DFT results

According to rev-vdW-DF2, SiH2I adsorbed on an IrSi(011) slab (axes b < a < c), Si-terminated and precovered with 5.1 F per nm² (1.57 nm² cell) (remark: a bond is so stretched that an adsorbate may be little more than its pieces; an adsorbed state may be short-lived) has a shortest bond from adsorbate Si to surface Ir of 2.30 Å, a shortest bond from adsorbate H to surface Ir of 1.68 Å, a shortest bond from adsorbate I to surface Ir of 2.75 Å, a Si-H bond length within the adsorbate of 1.49 Å and a Si-I bond length within the adsorbate of 2.75 Å.